Calculated properties

monoclinic LiBiCl4 [C2/m]; LDA (VWN); computed E_g^dir: 2.850 eV
orthorhombic ordered SnS0.5Se0.5 (1 0 0) [Pmn21], 8.2 Å thick film; DFT-HSE06; computed E_g^dir: 1.586 eV